| compound | system | theory | remark | result |
|---|---|---|---|---|
| amorphous HfO2 with 6.7 OH per nm² | reaction O-H* + HfCl4 → O-HfCl3* + HCl at a full inhibitor layer of pinacolborane (bound by HBpin + H* → BC6H12O2* + H2; 3.3 per nm²), less one molecule per cell,, 1.19 nm² cell | r2SCAN+rVV10 | one patch of a glass that a learned potential made | reacting H-Cl distance at the transition state 1.31 Å; reacting Hf-O distance at the transition state 1.95 Å; reacting O-H distance at the transition state 1.91 Å; reacting Hf-Cl distance at the transition state 2.89 Å |
| OH-terminated amorphous SiO2 (4.1 OH nm⁻²) | reaction O-H* + MoO2Cl2 → O-MoO2Cl* + HCl at a full inhibitor layer of phenylphosphonic acid (bound by PhPO3H2 + OH* → PC6H6O3* + H2O; 3.4 per nm²), 1.45 nm² supercell | r2SCAN+rVV10 | a surface atom is drawn up, over an unknown barrier; an unconfirmed saddle; one patch of a glass that a learned potential made; the slab has a lower form | reacting H-Cl distance at the transition state 1.83 Å; reacting Mo-O distance at the transition state 2.17 Å; reacting O-H distance at the transition state 1.05 Å; reacting Mo-Cl distance at the transition state 3.31 Å |